Within HSE06, MnZnTe2 in #115 is found to have a net magnetic moment of 0.0 μB per atom.
Within GGA-PBEsol, Ir2Ni in P-3m1 (-2% uniaxial strain along [11-20]) is found to have a net magnetic moment of 0.0 μB per atom.
Within r²SCAN, CaRhP in #194 (same cell size and shape as CaAuP) is found to have a net magnetic moment of 0.0 μB per atom.
HfFe4Pd in #216 was studied in r²SCAN, where its net magnetic moment equals 1.6 μB per atom.
Within r2SCAN+rVV10, Fe2Co in #139 (at 12 gigapascals) is found to have a net magnetic moment of 2.4 μB per atom.
FePdPt2 in #123 (+1.5% [110] uniaxial strain) was studied in HSE06, where its net magnetic moment equals 1.3 μB per atom.
Pt3Ni2Au in P4/mmm (at 10 GPa) was studied in HISS, where its net magnetic moment equals 0.6 μB per atom.
Within SOGGA, Co3InN in #221 is found to have a net magnetic moment of 0.5 μB per atom.
Within GGA-PBEsol, VFe4 in I4/mmm (remark: doubtful) is found to have a net magnetic moment of 1.5 μB per atom.
Within LDA, Co4Pd in #71 is found to have a net magnetic moment of 1.4 μB per atom.
CrN in #139 was studied in SCAN+rVV10, where its net magnetic moment equals 0.0 μB per atom.
Pb4ZnCuO6 in #12 (same cell size and shape as Ba4ZnCuO6) was studied in AM05 (remark: doubtful: the run may have ended in a false, metastable or unconverged electronic or spin state), where its net magnetic moment equals 0.0 μB per atom.
L12 TiCo3 in #221 ((110)-plane biaxial strain: +1.2%) was studied in GGA-PBEsol, where its net magnetic moment equals 0.7 μB per atom.
Within LDA, TiCo2Ge in Fm-3m is found to have a net magnetic moment of 0.4 μB per atom. When it is measured, the saturation moment per atom is 0.485 μB (L2_1).
Fe6TlGe in #123 was studied in HISS (remark: doubtful: it relaxed to a cell whose proportions differ from the given one's by over 8%), where its net magnetic moment equals 2.3 μB per atom.
B2 CoFe in #221 was studied in r²SCAN, where its net magnetic moment equals 2.4 μB per atom. Measurements on it find a saturation moment per atom of 2.4 μB (nearly complete atomic order).
KTiF2Cl2 in P4/mmm was studied in HSE06, where its net magnetic moment equals 0.2 μB per atom.
Within TM, La2CrMoO8 in #5 (+1% [001] uniaxial strain) is found to have a net magnetic moment of 0.2 μB per atom.
Within B3LYP, CaMnS2O8 in #12 is found to have a net magnetic moment of 0.4 μB per atom.
B2 CoSi was studied in WC, where its net magnetic moment equals 0.3 μB per atom.
Sr2LuFeO6 in #225 was studied in GGA-PBEsol (remark: not the ground state), where its net magnetic moment equals 0.3 μB per atom.
Within r2SCAN+SOC, VSe in P63/mmc (-2% uniaxial strain along [0001]) (remark: not the ground state) is found to have a net magnetic moment of 1.5 μB per atom.
Within GGA-PBEsol, Mo2Ru3Ni in #187 is found to have a net magnetic moment of 0.0 μB per atom.
Within HSE06, Fe2CrCSn in #123 ([001] axis strained by +3%, remaining dimensions unchanged) is found to have a net magnetic moment of 2.0 μB per atom.